First-principles data

r2SCAN run on Y3Ga3Al in C2/m (remark: the magnetic order is undecided) finished: maximum magnetic moment on an individual atom = 0.18 Bohr magnetons, magnetization = 0.09 T, magnitude of the spin polarization at the Fermi level = 23 %, E(lowest non-FM order) − E(FM) = 2 meV per magnetic atom